DFT results

compound & symmetry & theory & shear modulus [GPa] & E [GPa] \\
\hline
L11 PdPt & R-3m & DFT-r2SCAN & 58 & 160 \\
TiNiSi-type CoGeMn & - & DFT-r2SCAN & 65 & 170 \\
SrPdIn4 & Cmcm & DFT-r2SCAN & 28 & 73 \\
monoclinic AuBiPd$_{4}$ & C2/m, No. 12 & DFT-r2SCAN & 29 & 82 \\
tetragonal SbScTi & P4/nmm, No. 129 & DFT-r2SCAN & 48 & 124 \\
ullmannite-type PdSSb & P2$_{1}$3, No. 198 & r²SCAN+rVV10 & 38 & 102 \\
monoclinic barium dichromate & C2/c, No. 15 & r²SCAN+U & 15 & 38 \\
rhombohedral MnNi$_{4}$Zn$_{3}$ & R$\bar{3}$m, No. 166 & DFT-r2SCAN & 67 & 178 \\
CrB-type calcium monosilicide & - & DFT-r2SCAN & 42 & 101 \\
orthorhombic Ba$_{3}$O$_{7}$Ti$_{2}$ & Fmm2, No. 42 & DFT-r2SCAN & 53 & 135 \\
trigonal Ca$_{9}$O$_{2}$Sn$_{3}$ & P$\bar{3}$m1, No. 164 & DFT-r2SCAN & 43 & 100 \\
orthorhombic MgS$_{3}$Sc$_{2}$ & Immm, No. 71 & DFT-r2SCAN & 59 & 147 \\
rhombohedral CeO$_{8}$Th$_{3}$ & R$\bar{3}$m, No. 166 & r²SCAN+rVV10 & 91 & 238 \\
tetragonal As$_{4}$BeCaSn$_{2}$ & I$\bar{4}$, No. 82 & r²SCAN+rVV10 & 15 & 40 \\
SrAg4Sb2 & R-3m & r²SCAN+rVV10 & 14 & 38 \\
monoclinic BaO$_{10}$Si$_{3}$Y$_{2}$ & P2$_{1}$/m, No. 11 & DFT-r2SCAN & 42 & 109 \\